RPBE//rev-vdW-DF2 gives CoCl$_{2}$* on Si-terminated CoSi$_{2}$(111) (remark: the same calculation in rev-vdW-DF2 missed its lab check on binding energies) a harmonic free energy of adsorption at 10 Pa (200 °C) of -1.01 eV, a harmonic free energy of adsorption at 10 Pa (300 °C) of -0.74 eV and a harmonic free energy of adsorption at 10 Pa (400 °C) of -0.47 eV.